| formula | symmetry | system | functional | remark | result |
|---|---|---|---|---|---|
| clean tungsten (110) surface | - | reaction Mo(NMe2)4 → C8H23MoN4* + H* (by C-H scission; Mo(NMe2)4 = tetrakis(dimethylamido)molybdenum) at a full inhibitor layer of acetylacetone (enol) (bound by Hacac → C5H7O2* + ½ H2; 2.7 per nm²), less one molecule per cell,, 10 Pa gas pressure, 1.48 nm² cell | transition-state theory on rev-vdW-DF2//r2SCAN+rVV10 | not checked against measurements; an unconfirmed saddle; with estimated vibrations | log k_b (base 10, backward reaction, s⁻¹) at 250 °C 1.8; log10 γ (γ = reaction probability per collision) at 250 °C -6.7 |
| substitutional N at the O site in a-InGaZnO with In:Ga:Zn = 1:1:2 | - | charge +1, as N bonded to an O, with O bonded to Ga at 1.86 Å, Ga at 2.19 Å, and N bonded to Ga at 1.93 Å, Zn at 1.96 Å, In at 2.24 Å | DFT-r2SCAN | a learned potential made the glass | O-N bond length 1.536 Å; harmonic wavenumber of the highest localised defect vibration (host immobilised) 758 1/cm; Bader charge on that O atom -0.91 e; Bader charge on that N atom -0.90 e |
| the gas-phase ion-pair formation e⁻ + InF3(thf) → InF2(thf)⁺ + F⁻ + e⁻ | - | thf: tetrahydrofuran | B2GP-PLYP-D3(BJ)//ωB97X-D3(BJ) | not checked against measurements | reaction threshold energy from thermochemistry at 0 K 8.58 eV |
| monoclinic Ga₂O₃ | - | Hᵢ-Fe_Ga associate, charge +1, spin 5/2, on the Ga site with 6 O at a mean 2.00 Å, about Cs symmetry, nucleus: Ga with 4 O at 1.83 to 1.85 Å, 3.31 Å from the atom with the most spin, mean of 2 alike | PBEsol on HSE06 geometries | - | ⁶⁹Ga nuclear quadrupole coupling eQV_zz/h 14.8 MHz; atomic spin population (Voronoi partitioning) 0.010 electrons |
| low-density amorphous InGaZnO₄ (5.24 g/cm³) | - | O atom (neighbours Ga at 1.89 Å (which has 4 O), Ga at 2.00 Å (3 O), In at 2.16 Å (5 O); 2.86 Å from the defect) at an O vacancy (charge 0; the missing O was bonded to 1 Ga and 2 Zn; nearest metals Ga at 1.4 Å, Zn at 1.6 Å, Zn at 2.4 Å, Zn at 3.2 Å and In at 3.5 Å), broadened by 1 eV, energy scale aligned to the experimental peak of ZnO | r2SCAN with half a core hole | such values missed their lab check; a learned potential made the glass | O K-edge onset energy (σ = 0.25 Mb) 531.70 eV; O K-edge XAS centroid (528–548 eV) 538.40 eV; O K-edge XAS peak position (1st of 3 peaks) 534.0 eV; O K-edge absorption peak energy (2nd of 3 peaks) 536.2 eV; energy of the 3rd of 3 absorption maxima at the oxygen K edge 538.7 eV |
| monoclinic HfO₂ | - | Hᵢ-C_O associate, O site with Hf coordination number 4 and average bond distance 2.20 Å, supercell moment 1 μB for charge 0, 0 μB for charge -1, metastable atomic arrangement for charge 0 | HISS | one charge is never the lowest (negative U); such values missed their lab check | free-to-bound emission linewidth at 0 K (electron capture in charge state 0) 0.54 eV |
| WF₆(ads) on bare monoclinic-phase ZrO₂(1̄11) | - | coverage 0.75 per nm², reacted: split into WF5 (on O and Zr) and F (on Zr), 1 W-F bond opened | ωB97M-V//r2SCAN+rVV10 | not checked against measurements; other products may be lower | adsorption energy with surface reaction, referenced to the gas-phase molecule (exothermic negative) -2.85 eV |
| cubic perovskite SrTiO₃ | - | Sb_Ti | DD-RSH-CAM | - | Sb–O nearest-neighbour bond length for charge +1 1.95 Å; magnitude of the Sb displacement from its lattice site for defect charge +1 0.00 Å; Sb–O nearest-neighbour bond length for charge 0 1.94 Å; magnitude of the Sb displacement from its lattice site for defect charge 0 0.01 Å |
| gas-phase dissociative ionization e⁻ + GaHEt2 → GaHEt⁺ + C2H5 + 2 e⁻ | - | - | PBE0-D3(BJ)//ωB97X-D3(BJ) | not checked against measurements | reaction threshold energy from thermochemistry at 0 K 9.19 eV |
| clean copper (111) surface | - | reaction [C2H5O]* + Ru(EtCp)2 → EtCp* + [C2H5O]Ru(EtCp) (Ru(EtCp)2 = bis(ethylcyclopentadienyl)ruthenium) at a full inhibitor layer of ethanol (bound by EtOH → C2H5O* + ½ H2; 4.7 per nm²), less one molecule per cell,, 10 Pa gas pressure, 1.48 nm² cell | transition-state theory on rev-vdW-DF2//r2SCAN+rVV10 | not checked against measurements; a lower path may exist; an inhibitor lifts off the surface, over an unknown barrier; from a constrained structure, not a true saddle; with estimated vibrations | base-10 logarithm of the per-site net rate in s⁻¹ at 150 °C, assuming no competing reactions -23.5; base-10 logarithm of the per-site net rate in s⁻¹ at 250 °C, assuming no competing reactions -19.1; base-10 logarithm of the per-site net rate in s⁻¹ at 350 °C, assuming no competing reactions -16.1 |
| GeH₄ on the 0.25 ML hcp-O (2×2) precovered Ru(0001) surface | - | coverage 0.99 per nm², reacted: split into GeH3 (on Ru) and H (on Ru), 1 Ge-H bond opened | vdW-DF2 | not checked against measurements | adsorption energy with surface reaction, referenced to the gas-phase molecule (exothermic negative) -0.90 eV |
| O-terminated TiN(111) (1 ML of O on the sites of the next N layer, with H on one third of the O atoms) | - | reacted AlMe2(OiPr) (turned into C5H14AlO (with H from the slab, on O)), adsorption density 1.08 nm⁻² | r2SCAN on r2SCAN+rVV10 geometries | an idealized termination; other products may be lower | work function after adsorption 3.43 eV |
| the gas-phase insertion Pt(CH3)2(CO)2 + SiH2 → Pt(SiH2CH3)(CH3)(CO)2 | - | - | r2SCAN-D4//ωB97X-D3(BJ) | the same calculation in ωB97M-V missed its lab check on transition metals' reaction enthalpies | enthalpy change of the reaction at 298 K -325.9 kJ mol⁻¹ |
| 1T-HfSe₂ monolayer, free-standing, with one top-side Se point vacancy and one Mo atom | - | adsorption site on approach from below | r2SCAN+rVV10 | - | q_Bader(Mo) 0.10 e; Hirshfeld spin moment of Mo 0.89 μB; total magnetic moment 2 μB; shortest Mo-Se distance 2.45 Å; shortest Mo-Hf distance 2.81 Å |
| RhAl | Pm3̄m | freestanding 2.95 nm thick membrane with (110) surface orientation, made, 14 ML, T = 300 K, I ∥ [11̄0] | PBEsol + non-self-consistent spin-orbit coupling on rescaled r2SCAN geometries | not checked against measurements | ballistic conductance per unit width G/W 13.7 G₀/nm; ballistic conductance per unit cross-sectional area 0.362 ×10¹⁵ S/m²; ballistic conductance per unit area relative to bulk 0.858; electrical conductivity normalized to the bulk value for the same constant relaxation time 0.731 |
| clean (100) facet of the cubic polymorph of TaN (distorted structure) | - | surface Ta atom (bonded to H and 4 N, and to Si of the adsorbate; 0.5 Å below the adsorbate-free surface's top heavy atom; one of 2 alike) beside reacted trisilylamine (split into SiH2 (on N and Ta), 3 × H (on Ta) and H4NSi2 (on N and Ta)), adsorption density 0.65 nm⁻² | r2SCAN ΔSCF on r2SCAN+rVV10 geometries | its lab check passed, but had no case like this; the thin slab distorts; the surface is metastable, as it has a lower form; the slab is probably too thin, so it may be 0.4 eV off; its calibration, in a metal, may not carry over; other products may be lower | tantalum 4f7/2 electron binding energy below the Fermi level after calibration against a single experimental peak 23.26 eV |
| non-crystalline In–Ga–Zn oxide with [In]:[Ga]:[Zn] = 3:1:2 | - | In atom (with a share of the trapped electrons; neighbours O at 2.08, 2.11, 2.24 and 2.27 Å; nearest metal In at 2.81 Å; 5.21 Å from the defect) at interstitial H (charge -1; as a hydroxyl; nearest metals In at 2.6 Å, In at 2.6 Å, Ga at 2.7 Å, Zn at 2.8 Å and In at 3.1 Å) | DFT-r2SCAN | not checked against measurements; a learned potential made the glass; it may ionize in a larger cell; metals trap two of the electrons, and in HSE06 such forms are almost never as stable as charge +1; without the cell's charged background, about 0.2 eV higher per unit of positive charge; with the core hole its sign may differ | initial-state In 1s core-level binding energy shift relative to the In average in the defect-free film 0.35 eV; In 1s binding energy shift without final-state effects, relative to the same atom in the absence of the defect 0.04 eV |
| reaction In(OAc)₃(g) + e⁻ → In(OAc)₂⁺(g) + OAc(g) + 2e⁻ | - | - | B2GP-PLYP-D3(BJ)//ωB97X-D3(BJ) | not checked against measurements | reaction threshold energy from thermochemistry at 0 K 11.05 eV |
| MoN | Pnma | Ti migration by the vacancy mechanism, on Mo's site, paired with a vacancy of Mo, axes b < c < a | RPBE on r2SCAN geometries | the same calculation in r2SCAN missed its lab check; the perfect host can distort, which makes this less sure | diffusion activation energy at constant vacancy concentration 2.60 eV |
| the reactant complex of the gas-phase reaction HfI4 + Si(OH)(OSiH3)3 → Hf(OSi(OSiH3)3)I3 + HI | - | singlet; second reactant: a molecular model of a lone silanol; surface modeled: silica | ωB97M-V//ωB97X-D3(BJ) | not checked against measurements | ΔH(298 K) relative to separated reactants -90.0 kJ mol⁻¹ |
| Co at the coincidence interface of Mo(110) with Ta-terminated WC-type TaN(0001) | - | substituting on the most compressed Mo site, one solute atom per 1.05 nm², matched at 15:14 surface cells, rotated by 0.4°, TaN strained by 1.4% and -0.7% | DFT-r2SCAN | not checked against measurements; an idealized interface, with no sites tried inside the TaN | E_seg relative to a substitutional site in bulk Mo (negative if bound) 0.17 eV |
| intermediate formed when MoF₅ undergoes gas-phase ligand exchange with BH₃ to yield MoHF₄ and BH₂F | - | doublet, with both the old and the new bonds | ωB97M-V//ωB97X-D3(BJ) (ωB97X-V for some structures) | not checked against measurements | ΔH(298 K) relative to separated reactants -74.8 kJ mol⁻¹ |
| Sn(NMe2)4 adsorbed on α-cristobalite SiO2(101) with 2.4 OSiMe3 and 2.4 OH per nm² | - | molecular adsorption, coverage 0.61 nm⁻² | r2SCAN+rVV10 | not checked against measurements; one of several forms of this termination; at best metastable, as a reacted form is lower in r2SCAN+rVV10 | electronic adsorption energy ΔE_ads, exothermic negative -0.85 eV |
| reaction Mo(PhMe)2(g) + 14 O2(g) → Mo(s) + 14 CO2(g) + 8 H2(g) | - | - | ωB97M-V with measured sublimation enthalpies | this method missed its lab check | Δ_rH(298 K) -58.52 eV |
| gaseous NiCl2(C2H4) | - | name: dichloro(ethylene)nickel | binary-encounter-Bethe (BEB) theory on Hartree-Fock orbitals with an ωB97M-V threshold | not checked against measurements; Hartree-Fock's electronic state may differ from DFT's | total cross section for ionization by electron impact at 100 eV 13.3 Å²; total cross section for ionization by electron impact at 200 eV 10.8 Å²; total cross section for ionization by electron impact at 500 eV 6.53 Å²; total cross section for ionization by electron impact at 1000 eV 4.04 Å² |
| gaseous SeH(OEt) | - | name: ethoxohydridoselenium | CCSD(T)//ωB97X-D3(BJ) | not checked against measurements; the ion is at best metastable | ionization energy (adiabatic) 8.61 eV |
| bare Ge(100), with buckled dimers (p(2×2)) | - | reaction SiH3Cl → SiH3* + Cl*, 1.28 nm² cell | r2SCAN+rVV10 | - | Si–Ge separation at the saddle point for the bond that forms 2.80 Å; Cl–Ge separation at the saddle point for the bond that forms 2.58 Å; d_TS(Si–Cl) of the bond cleaved in the reaction 2.23 Å; lower bound on the magnitude of the imaginary vibrational frequency at the transition state 100 1/cm; zero-point correction to the TS energy referenced to the separated reactants 0.02 eV |
| unimolecular decomposition SiClBr₃⁻ → Cl⁻ + SiBr₃ in vacuum | - | - | ωB97M-V//ωB97X-D3(BJ) | not checked against measurements | reaction energy for dissociation at 0 K 2.11 eV |
| first intermediate in the aqueous cleavage of the Si-Si bond of Si(SiH3)(CH3)(OH)-SiH3 (a cluster model of silicon with carbon) by F⁻ | - | 3 further explicit waters, etchant at 1 mol/L, associative path; at this point: adduct | ωB97M-V/SMD//B3LYP-D4 | - | bond order (Wiberg) of the Si–Si linkage to the departing fragment 0.93; IAO charge on the central Si atom 0.97 e; IAO-derived partial atomic charge on the Si being displaced 0.32 e; Si-F Wiberg bond order (new bond) 0.37 |
| intermediate in the aqueous cleavage of the Ga-O bond of Ga(OH)2(H2O)-OZn(OH)(H2O)2 (a cluster model of an oxide of In, Ga, Zn or Sn, such as IGZO or ITO) by HCl | - | 3 further explicit waters, etchant at 1 mol/L, its parts already together, a path on which the metal first binds the new group; at this point: with the bond whole and a new group other than water on the metal | B3LYP-D4/C-PCM | - | distance between the central Ga and the leaving O 1.876 Å; gallium–chlorine distance in the new bond 2.221 Å; entering group–reaction centre–leaving group bond angle 110 ° |
| an extra Sb atom in amorphous Si2N2O | - | charge 0, mean over cells | PBEsol on r2SCAN geometries | not checked against measurements; a learned potential made the glass; the guest binds to a flaw of the glass in some cells | barrier for 10 Å migration out of its deepest site 3.53 eV |
| the gas-phase dissociative electron attachment e⁻ + SnClBr → SnBr + Cl⁻ | - | - | r2SCAN-D4//ωB97X-D3(BJ) | not checked against measurements | reaction threshold energy from thermochemistry at 0 K 0.36 eV |